Calculated properties

SevenNet-0 (machine-learned potential) predicts that FeZnTe2 (space group R3m) (remark: not the ground state) has a lowest Γ-point phonon frequency excluding acoustic modes (imaginary reported as negative) of 39.52 cm⁻¹. PBEsol predicts that CdSiCS (space group P3m1) has an enthalpy of formation of 0.0 eV atom⁻¹. PBE predicts that ordered Hf$_{0.5}$Zr$_{0.5}$O$_2$ (space group Pmmn) ((001) biaxial strain, ε = +2.4%) has a calculated electronic band gap of 3.7 eV. PBE predicts that the lead strontium titanium oxide PbSrTi$_2$O$_6$ (space group P4/mmm) (keeping the BaSrTi$_2$O$_6$ lattice) (remark: doubtful) has a hole eff. mass (directional harmonic avg.) of 1.512 m0. CHGNet 0.3.0 (machine-learned potential) gives intermetallic Pd$_2$CuAl (space group P-6m2) (4 GPa) an atomic volume of 14 Å³ per atom. WC gives CaAl2Ge2 (space group P-3m1) an electronic DOS in a window of about ±0.2 eV centered on the Fermi energy of 0.120 states/eV per atom. r²SCAN gives NiAl7 (space group Cmmm) an electronic DOS in a window of about ±0.2 eV centered on the Fermi energy of 0.368 states/eV per atom. MACE-MPA-0 (machine-learned potential) gives the hafnium zirconium niobium nitride HfZr$_2$Nb$_2$N$_5$ (space group R3m) an enthalpy of formation of -1.5 eV atom⁻¹. PBE gives the lutetium palladium germanide LuPdGe (space group P6$_3$mc) a calculated electronic band gap of 0.0 eV. PBEsol predicts that the yttrium aluminum silicide YAl$_2$Si$_2$ (space group P-3m1) (4 GPa) (remark: without LO-TO splitting) has an ω$_{max}$(Γ) of 405 cm⁻¹. PBE predicts that Cu3Au-type TiZn$_3$ has an electronic DOS in a window of about ±0.2 eV centered on the Fermi energy of 0.778 states/eV per atom and an average band velocity magnitude at E$_F$ of 3.578 10⁵ m/s. PBEsol gives ordered Sn$_{0.75}$Si$_{0.25}$O$_2$ (space group P2) (+3% [100] uniaxial strain) an atomic volume of 11 Å³ per atom. PBEsol predicts that CaInAs (space group P63/mmc) (on the lattice of CaAgAs) has a mean NN distance of 2.769 Å and a mean distance between the indium site and the 3 closest atoms of 2.556 Å. PBEsol predicts that PZT 50/50 (space group Pmm2) ((100) biaxial strain, ε = +0.5%) has a strain energy E$_s$ of 0.313 meV per atom and a mean in-plane stress σ$_∥$ (positive = tensile) of 0.946 GPa. r²SCAN predicts that rock salt germanium monosulfide (space group Fm-3m) has a bulk modulus K of 69 GPa. In experiments on GeS (alpha-SnS type, Pnma), the bulk modulus is 40.7 GPa. PBE+U gives the sodium manganese oxide NaMn$_4$O$_8$ (space group C2/m) a unit-cell edge length a of 10.34 Å, a b-axis lattice constant of 5.809 Å, a c of 6.741 Å and an angle between the a and c axes of the conventional cell of 120.8 deg.